Computed values

Q: What does DFT-HSE06 give for Mg(Au) in Rb₂AuBi (space group Cmcm, no. 63) (12.5% Mg doping)?
A: The theoretical largest energy gap near the Fermi level is 0.968 eV and the theoretical occupied-unoccupied gap is 0.000 eV.

Task: estimate the DFT-PBEsol result for In(Al) (q = 0) (site 2 of 2) in InGaAlP₃ (space group Pm, no. 6) (calculated in a cell of 24 atoms).
Answer: theoretical largest energy gap near the Fermi level 1.338 eV and theoretical occupied-unoccupied gap 1.338 eV

Task: estimate the DD-RSH-CAM result for Fᵢ (q = 0) in Na₂ScAgF₆ (space group R3, no. 146) (calculated in a cell of 30 atoms).
Answer: theoretical largest energy gap near the Fermi level 4.199 eV, theoretical occupied-unoccupied gap 2.502 eV, net μ_spin per cell 1 μ_B and largest local magnetic moment (spin contribution) 0.798 μ_B

Q: What does DFT-PBEsol give for Y substituting for Ag in chalcopyrite AgGaS2 (space group I-42d) (1 in 16) (remark: doubtful: the moment doesn't fit the electron count, so bands are partly filled on this k-mesh)?
A: The theoretical largest energy gap near the Fermi level is 0.849 eV and the theoretical occupied-unoccupied gap is 0.000 eV.
In the lab, undoped AgGaS2 (chalcopyrite, I-42d) shows a band gap of 2.75 eV.

Q: What does DFT-r2SCAN give for Sr(La) in Cs₂LaLuS₄ (space group P-3m1, no. 164) (1 of 4 replaced) (remark: doubtful: the moment doesn't fit the electron count, so bands are partly filled on this k-mesh)?
A: The theoretical largest energy gap near the Fermi level is 2.690 eV and the theoretical occupied-unoccupied gap is 0.000 eV.

Q: What does HSE12 give for Sb(S) in FeSeS (space group P2₁/c, no. 14) (1 of 8 replaced)?
A: The theoretical largest energy gap near the Fermi level is 0.948 eV, the theoretical occupied-unoccupied gap is 0.948 eV, the net μ_spin per cell is 1 μ_B and the largest local magnetic moment (spin contribution) is 0.427 μ_B.

Q: What does ωB97X give for SrZrO₃ (space group Pnma, no. 62)?
A: The theoretical largest energy gap near the Fermi level is 10.53 eV and the theoretical occupied-unoccupied gap is 10.53 eV.

Task: estimate the DFT-r2SCAN result for Zr(Sc) in NaScP₂S₆ (space group Fdd2, no. 43) (1 of 4 replaced).
Answer: theoretical largest energy gap near the Fermi level 2.210 eV and theoretical occupied-unoccupied gap 0.618 eV

Q: What does r2SCAN+D3(BJ) give for H₂InPO₅ (space group P-1, no. 2)?
A: The theoretical largest energy gap near the Fermi level is 4.386 eV and the theoretical occupied-unoccupied gap is 4.386 eV.

Task: estimate the DFT-HSE06 result for ordered In₀.₈₇₅Ga₀.₁₂₅P (space group Cm, no. 8).
Answer: theoretical largest energy gap near the Fermi level 1.419 eV and theoretical occupied-unoccupied gap 1.419 eV

Q: What does DFT-HSE06 give for Vac(S) (q = 0) (site 8 of 8) in a sheet of HfZr₂TiS₈ (calculated in a cell of 36 atoms)?
A: The theoretical largest energy gap near the Fermi level is 0.996 eV, the theoretical occupied-unoccupied gap is 0.865 eV, the net μ_spin per cell is 2 μ_B and the largest local magnetic moment (spin contribution) is 0.748 μ_B.

Task: estimate the rev-vdW-DF2 result for w-AlN.
Answer: theoretical largest energy gap near the Fermi level 4.378 eV and theoretical occupied-unoccupied gap 4.378 eV
As measured, AlN (P63mc) has a band gap of 6.2 eV (2H, direct).

Task: estimate the DFT-r2SCAN result for Vac(As) (q = 0) in Fr₃Cu₃As₂ (space group R-3m, no. 166) (calculated in a cell of 32 atoms).
Answer: theoretical largest energy gap near the Fermi level 0.956 eV and theoretical occupied-unoccupied gap 0.240 eV

Q: What does DFT-r2SCAN give for Bi(Sn) in stannite-type Cu₂CdSnSe₄ (1 of 4 replaced)?
A: The theoretical largest energy gap near the Fermi level is 0.311 eV and the theoretical occupied-unoccupied gap is 0.000 eV.
Measurements on undoped Cu2CdSnSe4 (tetragonal, I-42m) find a band gap of 0.89 eV.

Task: estimate the DFT-HSE06 result for MgZn₅S₃Se₃ (space group Cm, no. 8).
Answer: theoretical largest energy gap near the Fermi level 2.848 eV and theoretical occupied-unoccupied gap 2.848 eV

Task: estimate the DFT-r2SCAN result for Vac(Ni) (q = 0) (site 2 of 2) in MgNi₄O₈ (space group R-3m, no. 166) (calculated in a cell of 26 atoms) (remark: doubtful: the moment doesn't fit the electron count, so bands are partly filled on this k-mesh).
Answer: theoretical largest energy gap near the Fermi level 0.334 eV and theoretical occupied-unoccupied gap 0.000 eV

Q: What does DFT-HSE06 give for I substituting for Se (site 2 of 3) in Cd2Zn4S3Se3 (space group Pm) (1 in 6)?
A: The theoretical largest energy gap near the Fermi level is 1.746 eV and the theoretical occupied-unoccupied gap is 0.000 eV.

Q: What does GW (G0W0@r2SCAN) give for MgS (space group Pmmn, no. 59)?
A: The theoretical largest energy gap near the Fermi level is 5.109 eV and the theoretical occupied-unoccupied gap is 5.109 eV.

Q: What does DFT-HSE06 give for As(S) (site 1 of 2) in Ag₂Ga₂S₃Te (space group C2, no. 5) (1 of 12 replaced) (remark: doubtful)?
A: The theoretical largest energy gap near the Fermi level is 0.875 eV and the net μ_spin per cell is 1 μ_B.

Q: What does DFT-HSE06 give for Vac(Ga) (q = 0) in HgGaAlS₃Se (space group P1, no. 1) (calculated in a cell of 35 atoms)?
A: The theoretical largest energy gap near the Fermi level is 1.336 eV, the theoretical occupied-unoccupied gap is 0.842 eV, the net μ_spin per cell is 1 μ_B and the largest local magnetic moment (spin contribution) is 0.462 μ_B.

Q: What does DFT-r2SCAN give for Mo₄SSe₄Te₃ (space group Cm, no. 8)?
A: The theoretical largest energy gap near the Fermi level is 0.571 eV and the theoretical occupied-unoccupied gap is 0.571 eV.

Task: estimate the MS-B86bl result for a neutral Ru-on-Fe antisite in RuFeP4 (space group P2/m) (24-atom cell).
Answer: theoretical largest energy gap near the Fermi level 0.423 eV and theoretical occupied-unoccupied gap 0.423 eV

Q: What does DD-RSH-CAM give for Br(O) in lithium niobate-type MgTiO₃ (1 of 24 replaced) (remark: doubtful)?
A: The theoretical largest energy gap near the Fermi level is 3.709 eV.
Experiment gives undoped MgTiO3 (geikielite, R-3) a band gap of 3.7 eV.

Q: What does r2SCANh give for Bi substituting for Te in CuAlSTe (space group Cc) (1 in 8)?
A: The theoretical largest energy gap near the Fermi level is 1.309 eV, the theoretical occupied-unoccupied gap is 0.872 eV, the net μ_spin per cell is 1 μ_B and the largest local magnetic moment (spin contribution) is 0.229 μ_B.

Task: estimate the DFT-PBEsol result for Vac(C) (q = 0) (site 2 of 2) in CaCO₃-IIIb (space group P-1, no. 2) (calculated in a cell of 40 atoms) (remark: doubtful: this method may have relaxed the cell to another structure than the given one).
Answer: theoretical largest energy gap near the Fermi level 3.102 eV and theoretical occupied-unoccupied gap 3.102 eV

Q: What does DFT (LDA) give for Ba(K) in K₂H₆SnO₆ (space group R-3, no. 148) (1 of 8 replaced)?
A: The theoretical largest energy gap near the Fermi level is 3.542 eV and the theoretical occupied-unoccupied gap is 0.000 eV.

Task: estimate the evGW0@PBEsol result for Hg(Zn) in Ag₂ZnI₄ (space group Pmn2₁, no. 31) (1 of 4 replaced).
Answer: theoretical largest energy gap near the Fermi level 3.143 eV and theoretical occupied-unoccupied gap 3.143 eV

Task: estimate the vdW-DF-C09 result for Lu substituting for Ta in β-TaNO (space group P21/c) (6.25% Lu) (remark: doubtful: the moment doesn't fit the electron count, so bands are partly filled on this k-mesh).
Answer: theoretical largest energy gap near the Fermi level 1.660 eV and theoretical occupied-unoccupied gap 0.000 eV
Experimentally, undoped TaNO (P21/c) has a band gap of 2.5 eV.

Q: What does HSE06+D3 give for Ti(Ni) in O1-NiO₂ (1 of 9 replaced)?
A: The theoretical largest energy gap near the Fermi level is 2.592 eV and the theoretical occupied-unoccupied gap is 2.592 eV.

Task: estimate the DFT-r2SCAN result for Cl(Br) (next to 5 Cs and 1 Rb) in ordered Cs₀.₇₅Rb₀.₂₅Br (space group Cmmm, no. 65) (1 of 16 replaced).
Answer: theoretical largest energy gap near the Fermi level 4.873 eV and theoretical occupied-unoccupied gap 4.873 eV

Task: estimate the GW (G0W0@r2SCAN) result for Nbᵢ (q = 0) in Ba₃MgTaNbO₉ (space group P3m1, no. 156) (calculated in a cell of 30 atoms).
Answer: theoretical largest energy gap near the Fermi level 1.765 eV and theoretical occupied-unoccupied gap 1.047 eV

Q: What does DFT-PBEsol give for Vac(Ga) (q = 0) (site 2 of 2) in Y₃In₃Ga₂N₈ (space group Pm, no. 6) (calculated in a cell of 32 atoms) (remark: doubtful)?
A: The theoretical largest energy gap near the Fermi level is 0.203 eV.